| compound | symmetry | system | theory | remark | result |
|---|---|---|---|---|---|
| BeSnO2 | I-42d | - | PBE | doubtful: it includes the strain energy of another functional's geometry | E_form -1.57 eV atom⁻¹ |
| Hf2ScKO6 | Amm2, orthorhombic | - | r2SCAN | - | direction-averaged hole mass mh (harmonic mean) 1.754 m_e |
| Al2InGa2N5 | R3m, rhombohedral | under biaxial strain of +1% in the (0001) plane | PBE | - | V/N 10.2 Å³ per atom |
| Sn3Fe13 | Pm-3m, cubic | with the lattice vectors of Fe13Ge3 | PBEsol | - | density of electronic states g(E) within roughly 0.4 eV on either side of the Fermi level 0.924 states/eV per atom; spin polarisation of the electronic states near the Fermi level -3.54 %; largest on-site spin moment 2.462 Bohr magnetons |
| NiPdPt2Co2 | C2/m, monoclinic | under biaxial strain of -1% in the (001) plane | PBE | - | maximum first-shell Pt–neighbour separation r_max 2.699 angstrom; perpendicular strain ε⊥ along the (001) normal 0.953 % |
| W2Zr2C3 | R3m, rhombohedral | - | PBEsol | - | V/N 12.4 Å³ per atom |
| HfZrNi2Sn2 | R3m | - | GW (G0W0 from PBE) | - | calculated energy gap 0.88 eV |
| MoWCr2N4 | Pmm2, orthorhombic | - | PBE | - | calculated energy gap 0.00 eV |